Simulation summary

[hybrid DFT (HSE06)] alpha-Al2O3, Zn–Hf complex (Zn_{Al}–Hf_{Al}), charge -1, spin 1/2, about C1 symmetry, nucleus: Hf with 6 O at 1.96 to 2.20 Å, part of the defect and with the most spin (remark: hardly checked against measurements for such a metal; the orbital term is left out, and may be large; the isotropic part lacks core polarization): ¹⁷⁷Hf HFC principal value Aii (lowest in magnitude) = -66.7 MHz, principal component of A(¹⁷⁷Hf) with the second-largest magnitude = -73.1 MHz, hafnium-177 hyperfine interaction tensor eigenvalue farthest from zero = -129 MHz
[hybrid DFT (HSE06)] HfSiO4 [I41/amd], F on O's site next to a vacancy of O, charge 0, spin 1/2, about Cs symmetry, nucleus: Hf with 6 O at 2.09 to 2.26 Å and 1 F at 2.27 Å, 3.05 Å from the atom with the most spin (remark: hardly checked against measurements for such a metal; this charge is never the stable one; the orbital term is left out, and may be large; the isotropic part lacks core polarization): ¹⁷⁷Hf HFC principal value Aii (lowest in magnitude) = 120 MHz, principal component of A(¹⁷⁷Hf) with the second-largest magnitude = 121 MHz, hafnium-177 hyperfine interaction tensor eigenvalue farthest from zero = 147 MHz